First-principles data

crystal, system, theory, remark, vertical level above valence band of β-Ga2O3 (charge 0 to +1) [eV], "reorganization energy in the final charge state, q = 0 → +1 [eV]", "mass-weighted atomic displacement on charge capture or emission, ΔQ (+1/0) [amu^½ Å]"
near-interface O vacancy in a-SiO2/β-Ga2O3(-201), "at a depth of 1.3 Å in amorphous SiO2 from interface 2, 2-fold coordinated by Si", HSE06, one site in one model; a metastable level; this method missed its lab check; includes rebonding, 0.80, 2.04, 17.1